PBEsol, at 300 K with vibrations gives CaPdAs in P-6m2 a vibrationally corrected PBEsol equilibrium volume at 300 K of 20.88 A^3/atom. r2SCAN, for one domain at 0 K predicts that BaH5B in R3m, No. 160 has an absolute value of the piezoelectric charge constant d_33 along the c axis of 78.7 pC/N. r2SCAN gives Pb2Hg2TbNa3 in Fmmm, No. 69 (remark: 4f moments left out) a total magnetic moment per atom of 0.00 μB per atom. the Bethe-Salpeter equation (on r2SCAN's bands) predicts that TaHg2OF5 in P-1, No. 2 has a total oscillator strength of the lowest bright exciton of 4.67 per nm³, a singlet–triplet energy gap ΔE_ST of 853.2 meV, an oscillator strength of the first bright exciton along its strongest polarization direction of 14.0 per nm³, a S_1 exciton binding energy (BSE) of 0.814 eV, an energy offset ΔE of the lowest optically bright exciton from the lowest singlet state of 0.000 meV and an offset above S_1 of the lowest singlet exciton that is not optically dark of 0.000 meV. r2SCAN gives PdRhCaGe2 in I-4m2, No. 119 a photon-energy span of the hyperbolic band of 0.00 eV, a chroma C* of 12, a CIE L* of 75, an a* value of -1, a color coordinate b* of 12 and a lowest principal plasma energy of 4.16 eV. HSE06 predicts that BiMn2BaSb in Cmcm, No. 63 has a calculated lowest direct bandgap of 0.92 eV. r2SCAN gives In2RhLi in Fm-3m, No. 225 a photon-energy span of the hyperbolic band of 0.00 eV, a chroma C* of 5, a CIE L* of 70, an a* value of 3, a color coordinate b* of -4 and a lowest principal plasma energy of 7.14 eV. r2SCAN gives anti-Ruddlesden-Popper Sr4Sb2O a conduction-band effective mass of 0.27 mₑ. r2SCAN+rVV10 gives TaHg3ClF5 in Cm, No. 8 a total magnetic moment per atom of 0.00 μB per atom. r2SCAN+rVV10 predicts that TiSi2O6 in C2/c has a ΔE_f of -3.10 eV atom⁻¹. r2SCAN, of the electrons alone, at long wavelengths predicts that Mg2ScLiSi2 in P-4m2, No. 115 has a birefringence of 0.064 and a refractive index n of 3.610. r2SCAN predicts that GaMgSr in P4/nmm, No. 129 has a mass density of 3.62 g cm⁻³, an E_compound − E_competing phases of -25 meV atom⁻¹, a cohesive energy of the solid of 2.50 eV atom⁻¹ and a density of states at the Fermi energy of 0.55 per eV per atom. r2SCAN gives Ca3GeN3 in R-3, No. 148 a conduction-band effective mass of 0.88 mₑ. HSE06+D3 predicts that MgNaSb in Pnma, No. 62 has a total magnetic moment per atom of 0.00 μB per atom. TASK gives rhenium sulfide selenide in F-43m, No. 216 a calculated smallest vertical gap minus fundamental gap at the TASK level of 0.48 eV. r2SCAN+rVV10 gives BiBa2As2 in Immm, No. 71 a volume of 31.4 A^3/atom. r2SCAN+rVV10 predicts that HgSiSe3 in C2221, No. 20 has a total magnetic moment per atom of 0.00 μB per atom. r2SCAN gives half-Heusler FeTaSb a pressure coefficient of the highest zone-center phonon frequency of 2.62 cm⁻¹ per GPa, a −∂ln ω/∂ln V of the highest-frequency phonon at Γ of 1.80, a Raman pressure coefficient ∂ω/∂p (highest-frequency Raman line) of 2.62 cm⁻¹ per GPa, a lowest mode Grüneisen parameter among Γ-point phonons above 50 cm⁻¹ of 1.80, a bulk modulus from hydrostatic compression of 190 GPa and a highest Γ-point phonon frequency without LO–TO splitting of 276 1/cm. r2SCAN gives MnLiN in P4/nmm, No. 129 a total magnetic moment per atom of 0.00 μB per atom. r2SCAN gives Pd3Pa2Ge4 in P-1, No. 2 a volume of 18.9 A^3/atom. r2SCAN gives Cu2HgGeS4 in I-4 a calculated lowest direct bandgap of 0.38 eV. Measurements on Cu2HgGeS4 (high-temperature orthorhombic, Pmn21) find a band gap of 1.6 eV. Boltzmann equation in PET-OMAD, on a structure that the potential relaxed and DFT didn't predicts that BaCsSb in Pnma, No. 62 (temperature: 300) has a mean lattice thermal conductivity κ_L at 300 K (BTE, machine learning potential) of 0.66 W/(m·K), a largest principal value of the lattice thermal conductivity tensor at 300 K (machine learning interatomic potential, phonon BTE) of 0.82 W/(m·K), a κ_L along the lowest-κ direction at 300 K (MLIP, BTE) of 0.45 W/(m·K), a lattice thermal conductivity anisotropy ratio κ_max/κ_min at 300 K (BTE, machine-learned potential) of 1.83, a MLIP-BTE average κ_lat at 300 K with no isotope scattering of 0.66 W/(m·K) and an avg. phonon linewidth/frequency (300 K, BTE, ML potential) of 2.7 %. r2SCAN predicts that NiYbBN in P4/nmm, No. 129 has a volume of 11.1 A^3/atom. r2SCAN, of the electrons alone, at long wavelengths predicts that potassium pentafluoroaluminate in P4/mmm, No. 123 has a birefringence of 0.023 and a refractive index n of 1.351.